We ran r2SCAN meta-GGA on Ni12Pt12Si22BAs (space group P1) and found that its average volume per atom is 13.5 Å^3/atom. When Hf2Zr4Fe9Co3 (space group P-3m1, trigonal) is calculated with r2SCAN meta-GGA, the net spin moment is 1.17 μB/atom. When ordered Tl4Al2SiTe1.5Se5.5 (space group P1, triclinic) is calculated with HSE06 hybrid DFT, the calculated min. direct gap is 1.97 eV and the calculated E_g (with SOC) is 1.61 eV. When CoAlSi (space group F-43m, cubic) is calculated with r2SCAN, harmonic, the minimum optical phonon frequency at q = 0 (r2SCAN, imaginary given as negative) is 290 1/cm, the highest Γ-point phonon frequency without LO-TO splitting (r2SCAN) is 329 1/cm, the lowest cell-doubling phonon frequency (r2SCAN, negative if imaginary) is 103 1/cm, the frequency of the leading phonon instability in r²SCAN (negative, 0 if no mode is unstable) is 0 1/cm, the highest frequency in the r²SCAN phonon dispersion is 360 1/cm and the mean vibrational frequency from the r²SCAN functional is 250 1/cm. We ran r2SCAN meta-GGA on BaY2Hf4Se12 (space group C2/m) and found that its average volume per atom is 29.8 Å^3/atom. When the CoGeAs (010) surface (space group P21/c, monoclinic) is calculated with r2SCAN meta-GGA, the surface energy is 1.12 J/m². When BaLuAgSe3 (space group Cmcm, orthorhombic) is calculated with HSE06 hybrid DFT, the calculated min. direct gap is 2.39 eV. When Cu2MgGeSe4 (space group I-4, tetragonal) is calculated with r2SCAN+rVV10, the B_0 is 65 GPa. We ran r2SCAN meta-GGA on Bi2Ge3O9 (space group P63/m) and found that its net spin moment is 0.00 μB/atom. We ran r2SCAN meta-GGA on the Y6Mg3O2N2H2Se6 (1-22) surface (space group P-1, triclinic) and found that its surface energy is 0.59 J/m². We ran r2SCAN meta-GGA on the TiFe2Ni8Ga4Ge (110) surface (space group P4/mmm, tetragonal) and found that its r2SCAN molecular adsorption energy of NH3 is -1.38 eV. We ran r2SCAN meta-GGA on the Ru4Zn2Si3 (0001) surface (space group R-3m, rhombohedral) (remark: on (0001), next to Ru and Zn) and found that its final-state energy for H2 dissociation onto adjacent sites (r2SCAN) is -1.05 eV. When Rb2Ba3Cr3Re2O20 (space group I-4) is calculated with r2SCAN meta-GGA, the calculated min. direct gap is 3.04 eV. We ran r2SCAN meta-GGA on the Ir3PdSi2 (112) surface (space group P-4m2, tetragonal) and found that its work function φ is 5.08 eV. We ran r2SCAN+rVV10 on the (010) surface of AcNbO4 (space group P21/c) and found that its surface energy is 0.74 J/m². When Cr2GeC MAX phase (space group P63/mmc, hexagonal) is calculated with DFT (PBEsol), the density is 7.22 g/cm^3, the decomposition energy (negative if stable) is -4 meV atom⁻¹ and the electronic density of states at the Fermi level N(E_F) is 0.75 per eV per atom. In experiments on it, the density is 6.9 g/cm³ (211 MAX phase).